[a device simulation on DFT inputs] scandium orthoaluminate perovskite, wavelength: 193, thickness: 2000, diameter: 50, bias: 3, gap: HSE06, bands: semilocal, hole mobility: 49 (remark: with an input set by hand): mobility of holes in the photodiode = 49.0 cm²/(V s)
[AMSET (on r²SCAN's bands)] Y3Si6N11 [P4bm, #100], wavelength: 193, thickness: 2000, diameter: 50, bias: 3, gap: HSE06, bands: semilocal, electron mobility: 20 (remark: with an input set by hand): mobility of holes in the photodiode = 10.0 cm²/(V s)
[a device simulation on DFT inputs] InGeTe3 [R-3], wavelength: 980, thickness: 1500, diameter: 20, bias: 2, gap: HSE06, bands: hse06, hole mobility: 45 (remark: with an input set by hand): mobility of holes in the photodiode = 45.0 cm²/(V s)
[AMSET (on r²SCAN's bands)] brownmillerite C2A, wavelength: 193, thickness: 2000, diameter: 80, bias: 5, gap: HSE06, bands: semilocal, electron mobility: 18 (remark: with an input set by hand): mobility of holes in the photodiode = 14.7 cm²/(V s)
[AMSET (on r²SCAN's bands)] Mg4CsSb2P [P4/mmm, #123], wavelength: 355, thickness: 2000, diameter: 80, bias: 5, gap: HSE06, bands: semilocal, electron mobility: 200 (remark: with an input set by hand): mobility of holes in the photodiode = 21.9 cm²/(V s)
[a device simulation on DFT inputs] barium tritelluride [P-421m, #113], wavelength: 980, thickness: 1500, diameter: 20, bias: 2, gap: HSE06, bands: hse06, hole mobility: 40 (remark: with an input set by hand): mobility of holes in the photodiode = 40.0 cm²/(V s)
[AMSET (on r²SCAN's bands)] orthorhombic ZnGeN2 [Pna21], wavelength: 355, thickness: 2000, diameter: 50, bias: 3, gap: HSE06, bands: semilocal, electron mobility: 390 (remark: with an input set by hand): mobility of holes in the photodiode = 50.6 cm²/(V s)
[a device simulation on DFT inputs] Zn2HgMgS4 [I-42m, #121], wavelength: 355, thickness: 2000, diameter: 50, bias: 3, gap: HSE06, bands: semilocal, hole mobility: 130 (remark: with an input set by hand): mobility of holes in the photodiode = 130.0 cm²/(V s)
[a device simulation on DFT inputs] Na2ZnSi3O8 [P21], wavelength: 193, thickness: 2000, diameter: 80, bias: 5, gap: HSE06, bands: semilocal, hole mobility: 0.27 (remark: with an input set by hand): mobility of holes in the photodiode = 0.3 cm²/(V s)